{"compound": "MnRh6SiAs3", "space_group": "P-6m2", "system": "neutral Rh vacancy (4-fold site), 33-atom cell", "method": "HSE06", "DOS within ~0.4 eV of EF [states/eV per atom]": 0.321, "spin polarization around the Fermi energy [%]": -1.78, "net spin magnetic moment per cell [μ_B]": 14.05, "maximum spin magnetic moment on a single atom [μ_B]": 4.627}
{"compound": "BaPt2Zn4", "space_group": "P42/mnm, tetragonal", "method": "HSE06", "remark": "doubtful: it includes the strain energy of another functional's geometry", "E_f [eV/atom]": -0.61}
{"compound": "SbTeBr", "space_group": "C2/m, monoclinic", "system": "neutral Br monovacancy, simulation box of 36 atoms", "method": "r2SCAN+D3(BJ)", "average outward movement of the atoms coordinating the defect site [Å]": -0.158, "maximum atomic displacement in the host lattice [Å]": 0.239}
{"compound": "PbSn2HgTe4", "space_group": "Pmmm, orthorhombic", "system": "Cu replacing Sn, sublattice concentration 1/8", "method": "PET-OMat-S (machine-learned potential)", "energy of substitution [eV]": 1.14}
{"compound": "In2Al4P3Sb3", "space_group": "P3m1, trigonal", "system": "Si replacing In (next to 3 P and 1 Sb), sublattice concentration 1/8", "method": "SOGGA11", "remark": "doubtful", "net spin magnetic moment per cell [μ_B]": 0.300, "maximum spin magnetic moment on a single atom [μ_B]": 0.022}
{"compound": "CoIrPt2Si2", "space_group": "P-4m2, tetragonal", "method": "SOGGA11", "DOS within ~0.4 eV of EF [states/eV per atom]": 0.763, "ΔE_mix vs. P4/nmm CoPtSi and P4/nmm IrPtSi [meV/atom]": -12.44}
{"compound": "LaIrIn2 (001) surface", "space_group": "Cmcm, orthorhombic", "system": "film 4.1 angstroms in thickness", "method": "rev-vdW-DF2", "remark": "doubtful: it includes the strain energy of another functional's geometry", "surface energy γ [J m⁻²]": 1.21}
{"compound": "Ca3Pt4Ga2 (010) surface", "space_group": "C2/m, monoclinic", "system": "film 4.2 angstroms in thickness", "method": "WC", "remark": "doubtful: it includes the strain energy of another functional's geometry", "surface energy γ [J m⁻²]": 1.22}
{"compound": "In2Al2P3Sb", "space_group": "R3m, rhombohedral", "system": "Sn replacing Sb, sublattice concentration 1/4", "method": "r2SCAN", "unit-cell edge length a [Å]": 4.088, "cell length c [Å]": 41.31, "average distance from the impurity site to the 4 nearest atoms [Å]": 2.681, "change in average atomic volume [%]": -0.407}
{"compound": "Sr6Zn5Al", "space_group": "Cmmm, orthorhombic", "method": "PET-OMAD-S (machine-learned potential)", "K0 [GPa]": 29}
{"compound": "Zr3CuAl3Si2", "space_group": "P-62m", "method": "PET-MAD-S 1.6 (machine-learned potential)", "volume per atom [Å3/atom]": 16.6}
{"compound": "RuIr2Co", "system": "thin film exposing the (100) face, ~8 Å slab cut parallel to {110} of the tetragonal parent structure, with Ni occupying the outermost Ru sites", "method": "PBEsol", "remark": "doubtful", "E_vac − EF [eV]": 5.24}
{"compound": "TaSn2PtSe8", "space_group": "P3m1", "system": "Ga substituting for Sn (site 2 of 2), 25% Ga", "method": "r2SCAN+rVV10", "unit-cell edge length a [Å]": 3.687, "cell length c [Å]": 24.07, "average distance from the impurity site to the 6 nearest atoms [Å]": 2.594, "change in average atomic volume [%]": -2.231}
{"compound": "A15 V3Pd", "space_group": "Pm-3n", "method": "PBEsol", "E_f [eV/atom]": -0.16}
{"compound": "Zr4AlN2", "space_group": "Cmcm, orthorhombic", "system": "Cl replacing N, sublattice concentration 1/8", "method": "MACE-MPA-0 (machine-learned potential)", "energy of substitution [eV]": 2.65}
{"compound": "Y8As4P3S", "space_group": "R-3m, rhombohedral", "system": "Sb replacing P, sublattice concentration 1/6", "method": "PBEsol", "energy of substitution [eV]": 1.42}
{"compound": "Ir4Zn3Si", "space_group": "I4/mmm, tetragonal", "system": "neutral Ir-on-Zn antisite (14-fold site), simulation box of 32 atoms", "method": "HSE06", "DOS within ~0.4 eV of EF [states/eV per atom]": 0.198}
{"compound": "MnCoGe", "space_group": "P31m, trigonal", "system": "neutral Ge monovacancy (next to 3 Co and 6 Mn), 27-atom host supercell, chemical potentials taken from the elemental phases", "method": "vdW-DF2", "remark": "doubtful: it includes the strain energy of another functional's geometry", "energy of formation [eV]": 0.32}
{"compound": "AgInTiS3", "space_group": "Cmcm", "method": "r2SCAN", "volume per atom [Å3/atom]": 21.6}
{"compound": "Cd2Sn2S3Te", "space_group": "P4mm, tetragonal", "method": "BEEF-vdW", "DOS within ~0.4 eV of EF [states/eV per atom]": 0.153}
{"compound": "Nb4VC5", "space_group": "C2/m, monoclinic", "system": "B replacing C (next to 4 Nb and 2 V), sublattice concentration 1/15", "method": "HISS", "DOS within ~0.4 eV of EF [states/eV per atom]": 0.230}
{"compound": "Ta2AlO6 (100) surface", "space_group": "P42/mnm, tetragonal", "system": "film 4.6 angstroms in thickness", "method": "r2SCAN+rVV10", "surface energy γ [J m⁻²]": 1.60}
{"compound": "Y2AuSi2 (100) surface", "space_group": "P4/mbm, tetragonal", "system": "film 10.2 angstroms in thickness", "method": "LDA", "calculated band gap [eV]": 0.00}
{"compound": "rock salt zirconium monocarbide", "space_group": "Fm-3m, cubic", "system": "Ga replacing Zr, sublattice concentration 1/16", "method": "r2SCAN", "unit-cell edge length a [Å]": 4.701, "average distance from the impurity site to the 6 nearest atoms [Å]": 2.369, "change in average atomic volume [%]": -0.694}
{"compound": "zinc orthogermanate", "space_group": "I41/amd, tetragonal", "system": "Ga replacing Ge, sublattice concentration 1/4", "method": "HSE06", "calculated widest DOS gap near the Fermi level EF [eV]": 2.712, "calculated occupied-unoccupied gap [eV]": 0.000, "net spin magnetic moment per cell [μ_B]": 1, "maximum spin magnetic moment on a single atom [μ_B]": 0.131, "lab value": "undoped Zn2GeO4 (R-3): band gap 4.68 eV"}
{"compound": "Zr4Ru", "space_group": "I4/m, tetragonal", "system": "neutral Ru-on-Zr antisite, simulation box of 25 atoms", "method": "N12", "DOS within ~0.4 eV of EF [states/eV per atom]": 1.067}
{"compound": "GeSi4", "space_group": "I41/amd, tetragonal", "system": "Sn replacing Ge, sublattice concentration 1/10", "method": "TPSS", "remark": "doubtful: it includes the strain energy of another functional's geometry", "energy of substitution [eV]": 0.60}
{"compound": "Al12Si (001) surface", "space_group": "Im-3, cubic", "system": "film 11.4 angstroms in thickness", "method": "r2SCAN", "surface energy γ [J m⁻²]": 0.94}
{"compound": "Ca2Pt2In (100) surface", "space_group": "C2/c, monoclinic", "system": "film 9.7 angstroms in thickness", "method": "BEEF-vdW", "DOS within ~0.2 eV of EF [states/eV per atom]": 0.515}
{"compound": "Cu2ZnCl4", "space_group": "I-42m, tetragonal", "method": "PET-OMat-S (machine-learned potential)", "volume per atom [Å3/atom]": 22.6}
{"compound": "MgZn5S2Se4", "space_group": "Cm, monoclinic", "method": "HSE06", "calculated band gap [eV]": 2.68}
{"compound": "La12In3Ga", "space_group": "P4/mmm, tetragonal", "system": "Hf replacing La (site 3 of 5), sublattice concentration 1/24", "method": "PBEsol", "energy of substitution [eV]": 0.86}